At the optB86b-vdW on r2SCAN geometries level, dissolved Y in NiAl in Pm-3m (rich limits set by the pure elements or spontaneous vacancies, ignoring other compounds) (remark: the same calculation in r2SCAN missed its lab check; may not be converged with the cell's size; this route is in doubt) shows an equilibrium Ea for Ni-vacancy-assisted diffusion from the ground-state site, Ni-rich of 6.17 eV and an activation energy for Ni-vacancy-mediated diffusion at equilibrium under Al-rich conditions, referenced to the most stable site of 2.97 eV.
According to r2SCAN, dissolved Mn in Ni2Si in Pnma (rich limits set by the pure elements or spontaneous vacancies, ignoring other compounds) (remark: this method missed its lab check) has an equilibrium Ea for Ni-vacancy-assisted diffusion from the ground-state site, Ni-rich of 3.50 eV and an activation energy for Ni-vacancy-mediated diffusion at equilibrium under Si-rich conditions, referenced to the most stable site of 1.70 eV.
At the optB86b-vdW on r2SCAN geometries level, Cd dissolved in cubic trinickel silicide in Pm-3m, #221 (rich limits set by the pure elements or spontaneous vacancies, ignoring other compounds) (remark: the same calculation in r2SCAN missed its lab check; this route is in doubt) shows an equilibrium Ea for Ni-vacancy-assisted diffusion from the ground-state site, Ni-rich of 3.44 eV and an activation energy for Ni-vacancy-mediated diffusion at equilibrium under Si-rich conditions, referenced to the most stable site of 1.67 eV.